Si(100)-p(2×2) (clean, buckled dimers), Cl atom (bonded to S, and to Si of the surface; one of 2 alike) of intact adsorbed SOCl2, coverage 0.85 per nm² by r²SCAN on r²SCAN+rVV10 geometries (remark: at best metastable, as a reacted form is lower; a bond of the surface opens; less sure, as electrons probably drifted into a level that the hole pulls down) => net Bader charge of the core-ionized chlorine atom, core-hole charge included -0.01 e, Bader electrons gained by the adsorbate upon core-hole creation (overestimates the charge transfer) 0.40
short-circuited HfN(111)/wz-GaN(0001)/HfN(111) heterostructure with each electrode terminated by its Hf plane, 8 cation planes thick, rock-salt HfN strained to fit the film, single domain by LDA on r²SCAN+rVV10 geometries (remark: the same calculation in HSE06 missed its lab check; an interface reacted; a band edge is near the Fermi level in r2SCAN+rVV10, so carriers may spill into the film; in GaN, electron barriers came out too high and hole barriers too low) => Φn (P pointing away from the interface) 1.03 eV, electron SBH at the interface on the head side of the polarization vector -0.09 eV, hole SBH at the interface on the tail side of the polarization vector 0.96 eV, hole Schottky barrier height with polarization pointing toward the interface 2.09 eV
amorphous Si3N4 with 4.3 NH2 and 4.3 NH per nm², reaction [C2H3O2]* + HfCp2Cl2 → Cl* + [C2H3O2]Hf(C5H5)2Cl (HfCp2Cl2 = dichlorobis(cyclopentadienyl)hafnium) at a full inhibitor layer of acetic acid (bound by AcOH + NH2* → C2H3O2* + NH3; 4.3 per nm²), less one molecule per cell,, 1.16 nm² cell by rev-vdW-DF2//r²SCAN+rVV10 (remark: not checked against measurements; its edge-sharing tetrahedra may be unusually reactive; one patch of a glass that a learned potential made; the slab has a lower form) => transition-state energy relative to the separated reactants 1.56 eV, activation barrier from the adsorbed state 2.49 eV, energy of the adsorbed products relative to the separated reactants -0.48 eV, ΔEr for non-interacting reactants going to non-interacting products 0.27 eV
copper interstitial in amorphous InGaZnO4, charge +2, mean over cells by r2SCAN (remark: a learned potential made the glass; a saddle is unconfirmed) => Bader charge of Cu at the migration saddle point 1.07 e, net spin moment at the transition state of migration 1 μB, nearest-neighbour distance of Cu at the migration saddle point 1.83 Å, glass strain energy at the top of the migration barrier 3.11 eV
the gas-phase dissociation IrCp(CO)(CNMe) → IrCp(CO) + CNMe, CNMe: methyl isocyanide by ωB97M-V//ωB97X-D3(BJ) (remark: not checked against measurements; a ground state's spin is unsure) => ΔE_diss(0 K) 2.86 eV
gas-phase oxidative addition of HCl to Ir(CH2CHCH2)(CO)2 to form IrH(CH2CHCH2)Cl(CO)2 by ωB97X-D3(BJ) (remark: the path may end in a higher isomer of the product) => d(Cl–H) of the broken bond in the product 4.04 Å, Mayer bond order between the formerly bonded Cl and H atoms in the product 0.10, d(Ir–Cl) of the new bond in the product 2.45 Å, Ir–Cl Mayer bond order in the product (new bond) 0.60, d(Ir–H) of the new bond in the product 1.59 Å, Ir–H Mayer bond order in the product (new bond) 0.81
amorphous In-Ga-Zn oxide (In:Ga:Zn = 1:3:2), Ga atom (bonded to 4 O; 3.49 Å from the defect) at interstitial H (charge -1; as H on metal; nearest metals Zn at 1.7 Å, In at 1.8 Å, Ga at 2.8 Å, In at 3.2 Å and Zn at 3.2 Å) by r2SCAN (remark: not checked against measurements; a learned potential made the glass; the structure isn't a minimum in HSE06; usually not the lowest form at this charge; without the cell's charged background, about 0.2 eV higher per unit of positive charge; with the core hole its sign may differ) => initial-state chemical shift of the Ga 1s binding energy from its mean in the defect-free film -0.22 eV, initial-state ΔBE(Ga 1s) vs. the same atom without the defect -0.11 eV
the fcc Cu(111) / 7 atomic planes of N-terminated rock-salt TiN(111) / fcc Cu(111) junction, listed from the bottom up, matched at 13:9:13 surface cells, strained by up to 1%, each crystal's close-packed rows turned from the last one's by 14° then 14°, the two leads twinned by PBEsol + Landauer transport (remark: the same calculation in r2SCAN missed its lab check on sharp joins of pure metals; an idealized interface) => specific resistance 2.20 fΩ m², mean electron reflection probability 71.0 %, specific Landauer conductance (per unit area) 0.3225 ×10¹⁵ S/m²
the 180° domain wall on (21-30) in wurtzite Ga0.750Sc0.250N, an IDB* with a kink every 2½ cells, whose step moves those kinks, one random arrangement of 216 sites by PBEsol on r²SCAN+rVV10 geometries (remark: not checked against measurements) => domain wall formation energy per unit area 257 mJ/m²
the reaction Ru(dmbd)(CO)3(g) + 2 CH3CH(CH3)OH(g) → Ru(s) + 2 CH3C(CH3)O(g) + 2 CH3CCH(g) + 3 HCHO(g), dmbd: 2,3-dimethylbutadiene by RPBE//rev-vdW-DF2 (remark: this method missed its lab check, putting depositions too far uphill) => E_elec(products) − E_elec(reactants) 6.03 eV, thermodynamic driving force as ΔG of reaction at 200 °C, each gas at 1 bar 2.27 eV, thermodynamic driving force as ΔG of reaction at 300 °C, each gas at 1 bar 1.60 eV, thermodynamic driving force as ΔG of reaction at 400 °C, each gas at 1 bar 0.93 eV
amorphous Ta2O5 surface bearing 4.7 OH groups per nm², reaction O-H* + Ru(tmm)(CO)3 → O-Ru(CO)3(tmm·H)* (Ru(tmm)(CO)3 = tricarbonyl(trimethylenemethane)ruthenium) at a full inhibitor layer of acetylacetone (enol) (bound by Hacac + OH* → C5H7O2* + H2O; 3.1 per nm²), less one molecule per cell,, 1.27 nm² cell by HSE06-D3(BJ)//r²SCAN+rVV10 (remark: not checked against measurements; one patch of a glass that a learned potential made; the slab has a lower form) => transition-state energy relative to the separated reactants 0.31 eV, activation barrier from the adsorbed state 1.27 eV, shift of the transition-state energy by the inhibitor, inhibited less uninhibited surface, each at its best site 0.18 eV, energy of the adsorbed products relative to the separated reactants -0.62 eV
4H-SiC, pair made of a Si vacancy defect and a C-on-Si antisite, 4H polytype, charge -2, spin 1, on the hexagonal site of Si and the quasi-cubic site of Si, about C1 symmetry, nucleus: C with 3 Si at 1.80 to 1.81 Å, 3.39 Å from the atom with the most spin by HSE06 => isotropic ¹³C hyperfine coupling constant 36.0 MHz, b(¹³C) (where A∥ = a + 2b) 14.1 MHz, spin density integrated over the atom's Voronoi cell 0.315 electrons, net s-electron spin within the atom's projector augmented-wave sphere 0.015 electrons, p-projected spin magnetization within the atom's PAW sphere 0.163 electrons
intermediate in the aqueous cleavage of the Si-O bond of Si(CH3)(OH)2-OSiH3 (a cluster model of a low-k organosilicate) by NH2O⁻, 3 further explicit waters, etchant at 1 mol/L, associative path; at this point: adduct by B3LYP-D4/C-PCM => Si(central)–O(leaving) bond length 1.772 Å
amorphous InGaZnO4 of low density (5.53 g/cm³), O atom (bonded to 1 In and 2 Ga; 3.32 Å from the defect) at interstitial H (charge +1; as a hydroxyl; nearest metals Zn at 2.4 Å, In at 2.6 Å, In at 2.7 Å, Ga at 2.9 Å and In at 3.4 Å) by HSE06 on r²SCAN geometries (remark: such values missed their lab check; a learned potential made the glass; includes a lasting rearrangement of the glass) => ¹⁷O QCC (C_Q) 6.13 MHz
P adlayer on the Pt(111) surface, 1.29 nm² cell by optB88-vdW//rev-vdW-DF2 (remark: the surface itself rearranges; may be far too high, as forms that rebuild the surface were set aside) => E_form per adsorbate (mean, 14.8 nm⁻², reference states PH3(g), H2(g)) -0.81 eV
hydroxylated m-ZrO2(-111) with 4.5 bridging OH/nm², reaction O-H* + butanal → O-(butanal·H)*, 1.33 nm² cell by r²SCAN+rVV10 (remark: this method missed its lab check on barriers; includes a rearrangement of the surface) => activation barrier from the adsorbed state 0.63 eV
rock salt MgO, Al-on-Mg substitution by r²SCAN with HSE06 band edges (remark: this method missed its lab check) => upper limit of the stable charge-state range 1 e, lowest stable charge state 0.00 e
bulk solid La2O3 (P-3m1), etch reaction 1/2 La2O3(s) + 3 HCl(g) + PEt3(g) → LaCl3(PEt3)(g) + 1.5 H2O(g) by RPBE//r²SCAN+rVV10 (remark: only r2SCAN+rVV10 has a lab check's verdict) => total reaction energy per atom removed -1.44 eV
dried a-SiO2 with strained, exposed Si atoms and 1.4 free OH groups per nm², I atom (in HfI4; bonded to Hf; one of 3 alike) of reacted HfI4 (inserted into a surface Si-O bond), coverage 0.69 per nm² by r²SCAN on r²SCAN+rVV10 geometries (remark: one small patch, and a learned potential made the glass; the surface is metastable, as it has a lower form; other products may be lower) => initial-state Bader charge of I (no core hole) -0.50 e, net Bader charge of the core-ionized iodine atom, core-hole charge included 0.14 e, Bader electrons gained by the adsorbate upon core-hole creation (overestimates the charge transfer) 0.13, CLS_max − CLS_min for I 3d5/2 over like atoms (initial state) 0.21 eV
gas-phase dissociative electron attachment e⁻ + BMe2Et → BMeEt⁻ + CH3 by B2GP-PLYP-D3(BJ)//ωB97X-D3(BJ) (remark: not checked against measurements) => thermodynamic threshold (T = 0 K) 4.23 eV
a-InGaZnO (In:Ga:Zn = 2:1:2) with one O atom replaced by N, at an O site originally bonded to Zn at 2.03 Å, Zn at 2.08 Å, In at 2.11 Å, In at 2.25 Å, Fermi level at the conduction band minimum, against ½N2 and ½O2 by DD-PBE0 (remark: a learned potential made the glass; not checked against measurements, and a related check on crystals missed; a single hole may be bound too weakly; one site in one model) => formation energy in charge state 0 4.66 eV
amorphous In-Ga oxide (In:Ga = 1:1), O atom (bonded to 1 In and 2 Ga; 2.66 Å from the defect) at interstitial H (charge -1; as a hydroxyl; nearest metals Ga at 2.4 Å, In at 2.6 Å, Ga at 2.9 Å, Ga at 3.0 Å and Ga at 3.1 Å) by r2SCAN (remark: such values missed their lab check; a learned potential made the glass; metals trap two of the electrons, and in HSE06 such forms are almost never as stable as charge +1; includes a lasting rearrangement of the glass) => ¹⁷O QCC (C_Q) 4.48 MHz, electric-field-gradient (EFG) asymmetry η 0.52
polar orthorhombic (Pca21) ZrO2 with V on 12.5% of the cation sites and compensating vacancies on 3.12% of the cation sites, stress-free, one quasi-random Zr27V4O64 cell, uniform polarization reversal with the polar and spacer layers swapping roles by HSE06 on r²SCAN+rVV10 geometries => theoretical electronic band gap (at the transition state) 3.08 eV
Al(CH3)* dissociation into Al* and CH3* on Co(0001) by RPBE//rev-vdW-DF2 (remark: this method puts whole depositions too far uphill) => reaction energy relative to isolated adsorbed species, without coadsorbate interactions 1.08 eV